{"compound": "AuAg3In", "space_group": "R3m", "system": "(11-20) surface, 7.4 Å film", "method": "HSE06 hybrid DFT", "work function φ [eV]": 4.18}
{"compound": "titanium ruthenium iron germanide (TiRuFeGe)", "space_group": "F-43m", "system": "(110) surface, slab thickness = 10.4 Å", "method": "r2SCAN+rVV10", "remark": "doubtful: the cells may be in different spin or electronic states, so their differences needn't come from the stated change", "work function φ [eV]": 4.40}
{"compound": "Sr-Ag compound Sr2Ag", "space_group": "Pnma", "system": "(100) surface, slab thickness = 8.8 Å", "method": "r2SCAN meta-GGA", "work function φ [eV]": 2.65}
{"compound": "Sr-Mg compound Sr4Mg3", "system": "(110) slab, roughly 9 Å in thickness, outermost Mg sites occupied by Ca", "method": "DFT (PBEsol)", "work function φ [eV]": 2.67}
{"compound": "Pd5Ni7", "system": "(100) film, about 12 Å thick ({10-12} on the underlying hexagonal axes), with Fe for the outermost Pd", "method": "HSE06 hybrid DFT", "remark": "doubtful", "work function φ [eV]": 4.37}
{"compound": "TiSiNbGe3(100) slab", "space_group": "C2", "system": "slab thickness = 8.6 Å", "method": "DFT (PBEsol)", "work function φ [eV]": 4.37}
{"compound": "Ti-Pd-Zn compound Ti4Pd4Zn", "space_group": "I4/mmm", "system": "(001) surface, slab thickness = 3.8 Å", "method": "r2SCAN meta-GGA", "work function φ [eV]": 3.92}
{"compound": "AlB2-type MgB2(10-11) slab", "system": "slab thickness = 12.7 Å", "method": "r2SCAN+rVV10", "work function φ [eV]": 3.59}
{"compound": "Rh-Cu-Al compound RhCu2Al3", "space_group": "P-3m1", "system": "(11-20) surface, slab thickness = 6.3 Å", "method": "DFT (PBEsol)", "work function φ [eV]": 4.79}
{"compound": "Ti-Rh compound Ti2Rh3", "system": "(001) slab, roughly 8 Å in thickness, outermost Rh sites occupied by Co", "method": "DFT (PBEsol)", "work function φ [eV]": 4.54}
{"compound": "Lu-Ni-In compound Lu2Ni2In", "space_group": "P4/mbm", "system": "(100) surface, slab thickness = 7.2 Å", "method": "r2SCAN meta-GGA", "work function φ [eV]": 3.30}
{"compound": "niobium copper silicide (Nb2CuSi2)", "space_group": "Immm", "system": "(100) surface, slab thickness = 12.8 Å", "method": "HSE06 hybrid DFT", "work function φ [eV]": 4.27}
{"compound": "nickel aluminum selenide (Ni5AlSe2)", "space_group": "I4/mmm", "system": "two-dimensional crystal, 1-layer", "method": "r2SCAN+D3(BJ)", "work function φ [eV]": 4.90}
{"compound": "nickel sulfide (NiS2)", "system": "(100) slab, roughly 9 Å in thickness, outermost S sites occupied by Se", "method": "r2SCAN meta-GGA", "work function φ [eV]": 4.96}
{"compound": "Ti-Pt-In compound Ti2Pt2In", "system": "(100) slab, approximately 7 Å thick, indexed in the unit cell of the ordered structure", "method": "r2SCAN meta-GGA", "work function φ [eV]": 4.18}
{"compound": "Hf-Nb-Sn compound HfNb2Sn", "space_group": "P21/m", "system": "(010) surface, slab thickness = 7.2 Å", "method": "HSE12s", "work function φ [eV]": 3.82}
{"compound": "Ta-W compound Ta3W4", "space_group": "I4/mmm", "system": "(001) surface, slab thickness = 11.3 Å", "method": "HSE06 hybrid DFT", "work function φ [eV]": 4.19}
{"compound": "V3Rh2", "space_group": "I4/mmm", "system": "(101) surface, 8.6 Å film", "method": "r2SCAN meta-GGA", "work function φ [eV]": 4.35}
{"compound": "La2AsTe(110) slab", "space_group": "P4/mmm", "system": "slab thickness = 15.6 Å", "method": "DFT (PBEsol)", "work function φ [eV]": 3.02}
{"compound": "Ba-Sr-Pt compound Ba3SrPt3", "space_group": "R-3", "system": "(11-20) surface, slab thickness = 9.3 Å", "method": "HSE06 hybrid DFT", "work function φ [eV]": 2.37}
{"compound": "ZrNiGa", "space_group": "P-62m", "system": "(10-10) surface, 5.9 Å film", "method": "r2SCAN+SOC", "work function φ [eV]": 3.78}
{"compound": "Ir4Ni", "space_group": "R-3m", "system": "(0001) surface, 10.7 Å film", "method": "r2SCAN+rVV10", "work function φ [eV]": 5.61}
{"compound": "Zr-Nb-Mo compound ZrNb2Mo", "space_group": "P4/mmm", "system": "(110) surface, slab thickness = 6.8 Å", "method": "HSE03", "work function φ [eV]": 4.46}
{"compound": "Ti-Nb-Ga compound Ti4NbGa3", "space_group": "I4/mmm", "system": "(100) surface, slab thickness = 8.7 Å", "method": "r2SCAN meta-GGA", "work function φ [eV]": 4.54}